First-principles data

[r2SCAN+rVV10] bare GaN(10-10), gain peak (mostly the symmetric C-H stretch of CH3 bonded to N; the lower in wavenumber of 2 such) in the infrared difference spectrum (after less before, reacting groups only, field normal to the surface, 20 cm-1 line width) of the step Hf(NMe2)4 → Hf(NMe2)3* + NMe2*, 1.0 nm² cell (remark: not checked against measurements; the product may have lower forms): height-matched single-line IR intensity gained per simulation cell = 72 km/mol
[ωB97M-V//r2SCAN+rVV10] CO2 on an isolated monolayer of WS2, molecularly adsorbed at 0.72 per nm² (remark: not checked against measurements): electronic adsorption energy ΔE_ads, exothermic negative = -0.20 eV
[HSE06] interstitial Cu near the interface of SiO2 on Si3N4, 0.5 Å into the amorphous SiO2 from interface 2, bonded to 2 N + 2 O at charge +2, bonded to 1 N + 1 O + 2 Si at charge -1 (remark: one site in one model; its depth differs with its charge; this method missed its lab check): effective correlation energy U_eff at charge state +1 = 3.68 eV
[r2SCAN+rVV10 on rev-vdW-DF2 geometries] bare SnO2(110) in the rutile structure, ordered monolayer of the thiol C6HF5S (R-SH → RS* + H*, R = pentafluorophenyl, H* on a surface anion), 3.11 molecules/nm², 2 per cell (remark: not checked against measurements; sensitive to the slab's thickness): ΔE_rxn per molecule (vs uncoated surface + gas, negative if favourable) = -2.35 eV
[PBEsol on HSE06 geometries] wurtzite aluminum nitride, Hf_Al–S_N complex, charge 0, spin 1, about C3v symmetry, nucleus: S with 3 Al at 2.19 Å and 1 Hf at 2.40 Å, part of the defect, 2.4 Å from the atom with the most spin (remark: the isotropic part lacks core polarization): A_iso(³³S) = -9.74 MHz, anisotropic ³³S hyperfine parameter b (A∥ = a + 2b) = -0.46 MHz
[r2SCAN] dititanium nitride (P42/mnm), V_N–He complex, He adjacent to 4 Ti: shortest helium-titanium distance = 1.91 angstrom, distance from He to the nearest occupied ideal Ti lattice site = 1.74 angstrom, off-centre distance of He from the nearest N vacancy site = 1.8 angstrom
[rev-vdW-DF2//r2SCAN+rVV10] pristine Al(111) surface, reaction Pt(MeCp)Me3 → Pt(MeCp)Me2* + Me* (dissociative adsorption), A = 1.10 nm² per surface cell (remark: not checked against measurements; other bonds change too): reaction energy relative to the separated reactants = -2.92 eV
[CCSD(T)//ωB97X-D3(BJ)] reaction SnCl4(PH3)(g) → SnCl3(PH3)(g) + Cl(g) (remark: not checked against measurements): bond dissociation energy at 0 K = 3.50 eV
[r2SCAN on PBEsol geometries] platinum (Fm-3m), interstitial O at the dislocation whose line lies at 60° to its 1/2⟨110⟩ Burgers vector, slip vector 1/2⟨110⟩ on (111), line sense along ⟨110⟩, one defect per 8.3 Å of dislocation length (remark: this method missed its lab check in other metals): Eb to the dislocation, positive if attractive = 1.19 eV
[HSE06 on r2SCAN geometries] amorphous oxide with a metal composition of In:Ga:Zn = 3:2:1, In atom (bonded to 5 O; to 6 O without the defect; 2.69 Å from the defect) at an O vacancy holding two H (charge +2; as one H on metal and a hydroxyl; the missing O was bonded to 2 In, 1 Ga and 1 Zn; nearest metals Zn at 1.8 Å, Ga at 1.9 Å, In at 2.8 Å, In at 2.8 Å and In at 3.2 Å) (remark: such values missed their lab check, which had only other elements; a learned potential made the glass; the sign means little, as η is near 1): QCC C_Q for In-115 = -159 MHz
[r2SCAN] zinc-blende gallium(III) arsenide (F-43m), Cu_Ga–Si_Ga complex, charge -1, atom: Si with 4 As at 2.37 to 2.41 Å, part of the defect: ground-state Bader charge of Si = 1.14 e
[G0W0@ωB97X-D3(BJ)//ωB97X-D3(BJ)] gaseous IO2, name: iodine dioxide (remark: not checked against measurements): ionization energy of occupied level 7, counted from the highest, degenerate levels grouped = 14.9 eV, ionization energy of occupied level 8, counted from the highest, degenerate levels grouped = 14.9 eV, ionization energy of occupied level 9, counted from the highest, degenerate levels grouped = 15.1 eV, ionization energy of occupied level 10, counted from the highest, degenerate levels grouped = 21.2 eV, ionization energy of occupied level 11, counted from the highest, degenerate levels grouped = 22.0 eV, ionization energy of occupied level 12, counted from the highest, degenerate levels grouped = 29.0 eV
[rev-vdW-DF2] CH3CH(CH3)OH* dissociation to CH3CH(CH2)OH* + H* on (CH3)3CN/Mo(110) with 2.9 (CH3)3CN species/nm², in-plane cell area 1.75 nm² (remark: this method missed its lab check on clean surfaces' barriers; the clean surface's cell may differ in width): ΔETS relative to the clean surface (gas-phase reference for both) = 0.65 eV
[r2SCAN + harmonic transition-state theory] NbB2 (P6/mmm), H migration by the interstitial mechanism, no tunneling, in the slowest direction, along [001] (remark: not checked against measurements; the real crystal is probably full of vacancies, unlike this ideal one; most of the impurity would be trapped at vacancies, so a measured diffusivity would be lower): log10 of the diffusion coefficient in m²/s at 100 °C = -22.0, log10 of the diffusion coefficient in m²/s at 400 °C = -14.8, log10 of the diffusion coefficient in m²/s at 800 °C = -11.4, diffusion activation energy Q (from the slope of the Arrhenius plot at 400 °C) = 1.20 eV, log10 of the diffusion pre-exponential factor D0 (m²/s) at 400 °C = -5.8
[HISS] interstitial O near the interface of monoclinic ZrO2(001) on amorphous SiO2, 3.6 Å into the monoclinic ZrO2 from interface 1, bonded to 1 O + 3 Zr at charge +2, bonded to 3 Zr at charge -2 (remark: one site in one model; shallow levels aren't counted; includes a wider rearrangement of the stack; the defect moves or rebonds away from this site; its depth differs with its charge): lowest-formation-energy charge state at the VBM of monoclinic ZrO2 = 2 e, stable charge with the Fermi level at the CBM of monoclinic ZrO2 = -2 e
[HSE06-D3(BJ)//r2SCAN+rVV10] Cl/Ge(001)-(2×1), reaction SiH2(g) + Cl* → SiH2Cl* (insertion in a surface bond) at a surface Ge atom, A = 2.56 nm² per surface cell (remark: not checked against measurements; a structure isn't fully relaxed): ΔE_ads before reaction (negative if bound) = -1.31 eV